- cubic ScNiSn(110) surface in F-43m, no. 216, film thickness 8.6 Å: DFT (PBEsol) mean density of states in a window of roughly ±0.2 eV centred on EF 0.715 states/eV per atom
- ErAg2In in Fm-3m, (110) surface, 4.9 Å film: r²SCAN+SOC mean density of states in a window of roughly ±0.2 eV centred on EF 1.064 states/eV per atom, largest local magnetic moment (spin contribution) 2.513 μ_B, maximum absolute local orbital moment 1.171 μ_B
- tetragonal U2Pd2In(100) surface in P4/mbm, no. 127, film thickness 7.5 Å: DFT (PBEsol) mean density of states in a window of roughly ±0.2 eV centred on EF 1.876 states/eV per atom, spin polarization near EF 8.75 %, largest local magnetic moment (spin contribution) 0.283 μ_B
- RhPtCu4 in P4/mmm: AM05 mean density of states in a window of roughly ±0.2 eV centred on EF 0.772 states/eV per atom
- monoclinic Rh3Cu7(110) surface in C2/m, no. 12, film thickness 7.0 Å: HISS mean density of states in a window of roughly ±0.2 eV centred on EF 0.384 states/eV per atom
- PtSi2 in Pnnm, (001) surface, 12.5 Å film: TM mean density of states in a window of roughly ±0.2 eV centred on EF 0.514 states/eV per atom
- cubic Au4Al(001) surface in P213, no. 198, film thickness 3.5 Å: HSE06 hybrid DFT (remark: doubtful) mean density of states in a window of roughly ±0.2 eV centred on EF 0.241 states/eV per atom
- CoNi5Cu4 in P4/mmm, (110) surface, 5.2 Å film: DFT (PBEsol) mean density of states in a window of roughly ±0.2 eV centred on EF 1.363 states/eV per atom, largest local magnetic moment (spin contribution) 1.914 μ_B
- orthorhombic AuAg5Zn6(010) surface in Cmmm, no. 65, film thickness 6.6 Å: HSE06 hybrid DFT (remark: doubtful) mean density of states in a window of roughly ±0.2 eV centred on EF 0.315 states/eV per atom
- rhombohedral CaGe2P2 in R-3m, no. 166, atomically thin sheet, 2 layers thick: TM mean density of states in a window of roughly ±0.2 eV centred on EF 0.097 states/eV per atom
- Sc3CuAl2, (101) film, about 12 Å thick ({310} on the underlying cubic axes): r2SCAN meta-GGA mean density of states in a window of roughly ±0.2 eV centred on EF 0.585 states/eV per atom
- Sb4SeTe5 in Imm2, (100) surface, 6.5 Å film: DFT (PBEsol) mean density of states in a window of roughly ±0.2 eV centred on EF 0.388 states/eV per atom